DFT results

## PbZrN2 (space group P3m1), at 6 GPa
GW (G0W0 from PBE) results
calculated electronic band gap: 0.93 eV

## zinc-blende silver chloride
LDA results
calculated electronic band gap: 0.81 eV
experiment: AgCl (phase not stated): band gap = 3.2 eV (50 K)

## Fe2Cr2Ti3B3 (space group #166)
PBE results
a: 2.987 Å
lattice parameter c: 47.38 Å

## spinel magnesium chromite, at the lattice parameters of MgTi2O4
PBE+U results
maximum site-projected spin moment: 2.953 μB
experiment: unstrained MgCr2O4 (Fd-3m): ordered moment = 2.63 μB (for Cr, 4.2 K)

## MnTiLa2S6 (space group #225)
PBE results
magnetic moment per atom: 0.27 μ_B/atom

## VTaN2 (space group #44)
PBEsol results
D(E) averaged from about 0.2 eV below to about 0.2 eV above EF: 0.102 states/eV per atom

## NiCoFe4 (space group #6), shear strain of +2.25% between the [100] and [010] directions
PBEsol results
magnetic moment per atom: 2.05 μ_B/atom

## SnMg4SiO8 (space group #216)
HSEsol results
calculated lowest direct bandgap: 4.882 eV

## In2GaAlSe6 (space group P-6m2)
PBE+D3 results
calculated electronic band gap: 0.00 eV

## FeCo2Pt (space group Fm-3m)
r²SCAN results
D(E) averaged from about 0.2 eV below to about 0.2 eV above EF: 0.777 states/eV per atom
Fermi velocity averaged over the Fermi surface: 4.291 10⁵ m/s
spin polarisation near the Fermi level: -67.73 %
maximum site-projected spin moment: 3.064 μB

## ZnSnO2 (space group #99)
LDA results
remark: doubtful
directionally averaged hole effective mass (harmonic mean): 1.000 m0

## Ir3Co7 (space group P3m1), at 10 GPa
LDA results
magnetic moment per atom: 1.06 μ_B/atom